Computed values

compound & space group & case & method & remark & formation energy E_f [eV] \\
\hline
WMoN2 & P63/mmc & neutral W vacancy, under +0.75% of biaxial strain in the (0001) plane (on the ordered crystal's own axes), 32-atom cell, from the pure elements & optB88-vdW & doubtful: it includes the strain energy of another functional's geometry & -0.81 \\
InGaZnO4 & R3m & neutral Ga-on-In antisite, 28-atom cell, from the pure elements & PBE & doubtful: it includes the strain energy of another functional's geometry & -0.54 \\